Calculated properties

GGA-PBE run on tetragonal O4TaTi (100) surface [I-4m2], film 3.9 angstroms in thickness finished: magnetic moment per atom = 0.1 μB/atom
PBE+U run on monoclinic Ca3MnO4 [C2/m] finished: magnetic moment per atom = 0.6 μB/atom
GGA-PBE run on orthorhombic CoCu2Ti (110) surface [Pmmm], film 4.3 angstroms in thickness (remark: doubtful) finished: magnetic moment per atom = 0.0 μB/atom
GGA-PBEsol run on orthorhombic Fe2O3Sr (100) surface [Cmmm], film 5.8 angstroms in thickness finished: magnetic moment per atom = 1.1 μB/atom
GGA-PBEsol run on tetragonal MnRbSb (100) surface [P4/nmm], film 9.2 angstroms in thickness (remark: not the ground state) finished: magnetic moment per atom = 1.3 μB/atom
GGA-PBE run on B1 MnO (110) surface, film 6.3 angstroms in thickness (remark: not the ground state) finished: magnetic moment per atom = 2.4 μB/atom
GGA-PBEsol run on CsCl-type AlFe (110) surface, film 6.2 angstroms in thickness finished: magnetic moment per atom = 0.8 μB/atom
GGA-PBE run on Ti, film with its surfaces parallel to the (10-10) planes, thickness ~13 Å, Ag replacing the outermost Ti atoms finished: magnetic moment per atom = 0.2 μB/atom
GGA-PBE run on rhombohedral AlO3V (0001) surface [R-3], film 13.6 angstroms in thickness finished: magnetic moment per atom = 0.4 μB/atom
GGA-PBE run on Ru2CoSn [Fm-3m] finished: magnetic moment per atom = 0.8 μB/atom
GGA-PBEsol run on rhombohedral Fe2O3 (0001) surface [R-3c], film 4.4 angstroms in thickness (remark: doubtful) finished: magnetic moment per atom = 0.3 μB/atom
r2SCAN+D3(BJ) run on orthorhombic AlLi2O4V (100) surface [Pmmn], film 8.1 angstroms in thickness finished: magnetic moment per atom = 0.2 μB/atom
GGA-PBEsol run on trigonal MnSb2Ti (11-20) surface [P-3m1], film 8.0 angstroms in thickness finished: magnetic moment per atom = 1.0 μB/atom
optB88-vdW run on FeNi2 [P2/m], (001) surface, 12.1 Å film finished: magnetic moment per atom = 1.3 μB/atom
GGA-PBEsol run on SbSeTe3V, 2D sheet finished: magnetic moment per atom = 0.2 μB/atom
GGA-PBE run on L10 MnGa [P4/mmm] finished: magnetic moment per atom = 1.2 μB/atom
r²SCAN run on B2FeNi, film with its surfaces parallel to the (010) planes, ~7 Å thick, indexed on the ordered crystal's axes finished: magnetic moment per atom = 0.4 μB/atom
GGA-PBE run on rhombohedral BiFeMnO6Ru [R3] (remark: not the ground state) finished: magnetic moment per atom = 0.8 μB/atom
GGA-PBE run on cubic GeMn3 (111) surface [Pm-3m], film 8.3 angstroms in thickness finished: magnetic moment per atom = 1.5 μB/atom
GGA-PBE run on monoclinic CoRuSi2 (100) surface [P2_1], film 9.2 angstroms in thickness finished: magnetic moment per atom = 0.0 μB/atom
GGA-PBEsol run on monoclinic Fe2Ni (100) surface [C2/m], film 12.3 angstroms in thickness finished: magnetic moment per atom = 1.9 μB/atom
LDA run on Ti2TaWCo8 [P3m1] finished: magnetic moment per atom = 0.3 μB/atom
GGA-PBE run on CeSn3, film with its surfaces parallel to the (111) planes, thickness ~8 Å, Y replacing the outermost Ce atoms finished: magnetic moment per atom = 0.1 μB/atom
GGA-PBEsol run on rhombohedral CuMn3N [R-3m] (remark: not the ground state) finished: magnetic moment per atom = 1.1 μB/atom
r2SCAN+rVV10 run on monoclinic AlCrMnSb (001) surface [P2_1], film 5.0 angstroms in thickness finished: magnetic moment per atom = 1.9 μB/atom
GGA-PBE run on L12 CuNi3 (remark: doubtful) finished: magnetic moment per atom = 0.3 μB/atom
GGA-PBE run on Fe4Co6Mn5Ni [Fmmm] (remark: doubtful) finished: magnetic moment per atom = 0.2 μB/atom
RPBE run on RhCo [P-6m2] finished: magnetic moment per atom = 1.3 μB/atom
r²SCAN run on tetragonal Fe3Ni2 (110) surface [I4/mmm], film 5.3 angstroms in thickness finished: magnetic moment per atom = 2.1 μB/atom
rVV10 run on monoclinic Cr2Se2Te4V [C2/m], 2D sheet, 2 layers thick finished: magnetic moment per atom = 0.6 μB/atom
GGA-PBEsol run on cubic AlCoNiRu (110) surface [F-43m], film 8.1 angstroms in thickness finished: magnetic moment per atom = 0.5 μB/atom
GGA-PBEsol run on Al, film with its surfaces parallel to the (311) planes, thickness ~11 Å, Ti replacing the outermost Al atoms finished: magnetic moment per atom = 0.2 μB/atom